Crystal, Symmetry, System, Functional, Remark, Result
Pt5Cu, C2/m, -, optB88-vdW, doubtful: it includes the strain energy of another functional's geometry, ΔH_f -0.1 eV/atom
PdBaGe, "P213, #198", "(001) facet, 13.5 Å thick", r²SCAN, -, E_surf 0.9 J m⁻²
6H-ZnS, P63mc, "Zr substituting for Zn (site 3 of 3), 1 in 18", RS-DDH, doubtful, net spin magnetization integrated over the cell 2 Bohr magnetons; max. atomic spin moment m_s 1.174 Bohr magnetons
Pt3Ti2, "Cmcm, #63", "(010) facet, 9.5 Å thick", vdW-DF3-opt2, doubtful: it includes the strain energy of another functional's geometry, E_surf 1.8 J m⁻²